Computed values

With HSE, we obtain for the (0 0 1) surface of BeTlBr3 in C2/m (t_film = 5.4 Å) a computed band gap of 4.79 eV. With HSE, we obtain for the (1 1 0) surface of Y3ScIr4 in P4/mmm (t_film = 9.3 Å) a work function of 3.76 eV. With BEEF-vdW, we obtain for neutral He_{i} in Yb3Pd4 in R-3 (Pd-rich limit, 28-atom supercell) (remark: doubtful: it includes the strain energy of another functional's geometry) a formation energy of 2.07 eV. With HSE12s, we obtain for the (1 0 0) surface of TiNi2Al5 in I4/mmm (t_film = 7.8 Å) a computed band gap of 0.00 eV. Calculations on the (10-10) surface of Y3CuAl5 in P-62m (t_film = 6.0 Å) with GGA-PBEsol yield a density of states within about 0.2 eV of the Fermi level of 0.819 states/eV per atom. Calculations on P_{N} (next to 1 Hf and 5 Ti) in ordered Hf0.25Zr0.5Ti1.25N in Pmm2 (1 of 12 replaced) with OFR2 yield a density of states within about 0.4 eV of the Fermi level of 0.513 states/eV per atom. Calculations on the (10-10) surface of Sc4Zn3Si in R-3m (t_film = 5.4 Å) with PET-OMat-S (machine-learned potential) yield a surface energy of 1.27 J/m2. With DFT-LDA, we obtain for In_{Al} (site 1 of 3) in Ga3Al3P4Sb2 in Cm (1 of 9 replaced) a computed widest gap near the Fermi level of 0.757 eV and a computed gap between filled and empty levels of 0.757 eV.